Co1 Pd2 Si4 Ti1 in Pm, #6
functional: r2SCAN
mean distance from the Ti site to its 14 nearest neighbours: 2.865 Å

Mo5 Ti2 in C2/m, #12
functional: r2SCAN
mean distance from the Ti site to its 14 nearest neighbours: 2.917 Å